CuNiPtS4 (Imma, #74) by r2SCAN -> electron occupation of the 3p subshell per sulfur atom 4.6, occupied S 3p band center relative to the Fermi level -4.14 eV
LaYCo (P21/m, #11) by r2SCAN -> electron occupation of the 3d subshell per cobalt atom 7.9, occupied Co 3d band center relative to the Fermi level -1.62 eV
Co2Rh3Pt4 (C2/m) by r2SCAN -> electron occupation of the 3d subshell per cobalt atom 7.5, occupied Co 3d band center relative to the Fermi level -2.88 eV, electron occupation of the 4d subshell per rhodium atom 8.2, occupied Rh 4d band center relative to the Fermi level -2.85 eV, electron occupation of the 5d subshell per platinum atom 8.9, occupied Pt 5d band center relative to the Fermi level -3.71 eV
Ga2V4O9 (C2/c) by r2SCAN+U -> electron occupation of the 2p subshell per oxygen atom 5.0, occupied O 2p band centre relative to the VBM -4.51 eV
C13H8F2N4S (C2/c, #15) by r2SCAN+rVV10 -> electron occupation of the 3p subshell per sulfur atom 4.5, occupied S 3p band centre relative to the VBM -1.14 eV, electron occupation of the 2p subshell per fluorine atom 5.3, occupied F 2p band centre relative to the VBM -6.67 eV
Co3Cr3Te2O16 (Cm, #8) by r2SCAN+U -> electron occupation of the 5p subshell per tellurium atom 1.3, occupied Te 5p band centre relative to the VBM -6.39 eV, electron occupation of the 2p subshell per oxygen atom 4.9, occupied O 2p band centre relative to the VBM -3.54 eV
BaCuZn (P63/mmc, #194) by r2SCAN -> electron occupation of the 5p subshell per barium atom 6.0, occupied Ba 5p band center relative to the Fermi level -13.94 eV, electron occupation of the 3d subshell per copper atom 9.9, occupied Cu 3d band center relative to the Fermi level -2.92 eV, electron occupation of the 3d subshell per zinc atom 10, occupied Zn 3d band center relative to the Fermi level -7.48 eV
Li2PdBr5 (Cmcm, #63) by r2SCAN+rVV10 -> electron occupation of the 4d subshell per palladium atom 8.7, occupied Pd 4d band center relative to the Fermi level -3.38 eV, electron occupation of the 4p subshell per bromine atom 5.4, occupied Br 4p band center relative to the Fermi level -2.67 eV